1. tetragonal potassium indium bromide (K3InBr4) in I4/mmm, (1 0 0) face, 9.8 Å film: r2SCAN+D3(BJ)-ATM conduction band minimum below the vacuum level 1.78 eV
2. monoclinic lutetium scandium vanadium oxide (LuScV3O8) in Cm: HSE06 hybrid DFT largest on-site spin moment 1.806 μ_B
3. orthorhombic cesium lithium antimonide (Cs2LiSb) in Cmcm: DFT (PBEsol) (remark: doubtful) mean electronic dielectric constant ε_∞ 6.669, direction-averaged n(0) 2.582
4. In3Ga2As4Sb in R3m: r2SCAN+rVV10 E_f -0.29 eV/atom
5. tetragonal copper iron antimonide (CuFeSb) in P4/nmm, (1 0 0) face, 9.6 Å film: HSE06 hybrid DFT near-Fermi-level density of states (DOS, window half-width ≈ 0.2 eV) 0.202 states/eV per atom, spin polarization near the Fermi level 13.93 %, largest on-site spin moment 3.213 μ_B
6. MgHfZrPd in P4mm, (110) surface, 6.9 Å film: r2SCAN+SOC near-Fermi-level density of states (DOS, window half-width ≈ 0.2 eV) 0.915 states/eV per atom
7. tetragonal beryllium gallium aluminum selenide (BeGaAlSe4) in I-4, neutral V_Be center, 56-atom cell: r2SCAN meta-GGA (remark: doubtful) computed largest E_g near the Fermi energy 0.905 eV
8. rhombohedral hafnium zinc carbide (Hf2ZnC) in R-3m, (11-20) face, 4.9 Å film: SG4 near-Fermi-level density of states (DOS, window half-width ≈ 0.2 eV) 0.967 states/eV per atom
9. Ni6Cu5Al in Immm, (001) surface, 16.0 Å film: EAM (force field) surface formation energy 1.70 J m-2
10. monoclinic In7AlP2Sb6 in Pm: HSE06 hybrid DFT computed E_LUMO − E_HOMO 0.048 eV
11. NbCoP in Pnma, (010) surface, 3.6 Å film: r2SCAN+rVV10 near-Fermi-level density of states (DOS, window half-width ≈ 0.2 eV) 0.651 states/eV per atom
12. monoclinic Cd8SeS3Te4 in Pm: r2SCAN meta-GGA (remark: doubtful: it includes the strain energy of another functional's geometry) mixing energy relative to Cd2SeTe and Cd2STe in the R3m structure 0.538 meV/atom
13. orthorhombic Co2Pd2Ni3 intermetallic in Imm2, (1 0 0) face, 6.4 Å film: r2SCAN meta-GGA surface formation energy 2.08 J m-2
14. orthorhombic RhCoCuAl3 intermetallic in Amm2, (0 1 0) face, 10.4 Å film: DFT (PBEsol) surface formation energy 1.71 J m-2
15. ScIn4N5 in I4/m, (100) surface, 3.6 Å film: HSE06 hybrid DFT (remark: doubtful) computed bandgap energy 0.23 eV
16. trigonal SrHfB2C2 in P-3m1, neutral V_Hf center, 24-atom cell, from the pure elements: WC (remark: doubtful: it includes the strain energy of another functional's geometry) formation enthalpy 1.76 eV